Calculated properties

[r2SCAN meta-GGA] intermetallic ScPt2In in P63/mmc: states at Fermi level with spin-orbit coupling = 0.49 per eV per atom